Calculated properties

crystal, symmetry, system, experiment, functional, remark, result
Ti3Co3Ge2Si, P-62m, "-3% strain along [11-20], no Poisson relaxation", -, PET-OMat-S (machine-learned potential), -, "energy relative to the unstrained cell 10.91 meV/atom; uniaxial stress, positive in tension -8.983 GPa"
Zn5Al2, I4/mmm, under 2.5 GPa, -, HSE06 hybrid DFT, -, density of states within about 0.2 eV of the Fermi level 0.224 states/eV per atom
beta-copper gallium oxide, -, "-2.4% strain along [001], no Poisson relaxation", -, PET-OMat-S (machine-learned potential), -, "energy relative to the unstrained cell 4.079 meV/atom; uniaxial stress, positive in tension -4.430 GPa"
MnGaGe, P4/nmm, +1% biaxial strain in the (001) plane, "unstrained MnGaGe (Cu2Sb type, P4/nmm): saturation moment per atom 0.553 μB", DFT (PBEsol), -, magnetic moment 0.56 μB per atom
Pt2ZnGe2, P-3m1, -, -, PET-OMat-S (machine-learned potential), -, volume 17.4 Å³ per atom
FeCo3Ni4, Immm, "biaxial ε∥ = +0.8%, (100) plane", -, r2SCAN meta-GGA, -, magnetic moment 1.38 μB per atom
ZrP2O6H2, P-3m1, "biaxial ε∥ = +0.8%, (0001) plane", -, HSE06+D3, -, "theoretical smallest direct gap 6.049 eV; energy relative to the unstrained cell 0.996 meV/atom; mean in-plane stress, positive in tension 1.710 GPa"
ordered Al0.8In0.2P0.4Sb0.6, Imm2, uniaxially strained by -0.75% along [001], -, vdW-DF2, -, volume 28.8 Å³ per atom
Ba2Li6In, P-3m1, -, -, r2SCAN meta-GGA, "doubtful: the k-mesh, or the interpolation on it, may be too coarse", density of states within about 0.2 eV of the Fermi level 0.551 states/eV per atom
antiperovskite Ba3SnO, -, "+3% strain along [001], no Poisson relaxation", -, MACE-MPA-0 (machine-learned potential), -, "energy relative to the unstrained cell 6.079 meV/atom; uniaxial stress, positive in tension 1.834 GPa"
Au2AgIn2Sn, R3m, "biaxial ε∥ = -1.2%, (0001) plane", -, DFT (PBEsol), -, "density of states within about 0.2 eV of the Fermi level 0.338 states/eV per atom; mean in-plane stress, positive in tension -0.984 GPa"
LuS2, C2/m, -, -, HSE06 hybrid DFT, -, volume 21.8 Å³ per atom
La2CuSi2, C2/m, -, -, PET-OMAD-S (machine-learned potential), -, formation energy -0.70 eV per atom
LuTaS4, P2/m, -, -, HSE06+D3(BJ), -, theoretical smallest direct gap 0.614 eV; shear modulus (Hill average) 33.70 GPa; Young's modulus (Hill average) 81.00 GPa; Poisson's ratio (Hill average) 0.202
Ti5CrMn6, Immm, +1.5% uniaxial strain along [010], -, r2SCAN meta-GGA, -, volume 12.7 Å³ per atom
Hf3Ta3Si4, Amm2, uniaxially strained by -1% along [100], -, r2SCAN meta-GGA, -, lattice constant a 3.605 Å; lattice constant b 9.618 Å; lattice constant c 9.566 Å; density 11.92 g/cm³; mean distance to the nearest neighbour 2.550 Å; shortest distance from Ta to its first shell of neighbours 2.608 Å
Ca2GeSe4, P2_1/m, -, -, HSE06 hybrid DFT, -, mean distance from the Ca site to its 11 nearest neighbours 3.380 Å
SbAl2B2As5, R3m, -, -, PET-OMat-S (machine-learned potential), -, elastic constant C11 100.4 GPa; elastic constant C12 37.08 GPa; elastic constant C13 33.86 GPa; elastic constant C33 141.0 GPa; elastic constant C44 -105.0 GPa
MnCoPd2Fe8, I4mm, -, -, HSE06 hybrid DFT, -, density of states within about 0.4 eV of the Fermi level 0.380 states/eV per atom; spin polarisation near the Fermi level -46.01 %; largest spin moment on one atom 4.124 μB
NbRu5Si4, P4/mmm, -, -, r2SCAN meta-GGA, -, formation energy -0.61 eV per atom
RbLiGeF6, P312, -, -, PET-MAD-S 1.6 (machine-learned potential), -, formation energy -2.99 eV per atom
Co3Cu3C2, R32, -, -, r2SCAN meta-GGA, doubtful: it includes the strain energy of another functional's geometry, formation energy 0.35 eV per atom
CoCu4Ag4, I4/mmm, -, -, r²SCAN+rVV10, not the ground state, density of states within about 0.2 eV of the Fermi level 0.298 states/eV per atom; spin polarisation near the Fermi level -14.39 %; largest spin moment on one atom 1.990 μB
ordered In0.25Al0.5Ga0.25P0.75As0.25, Pm, -, -, B3LYP, -, theoretical smallest direct gap 2.601 eV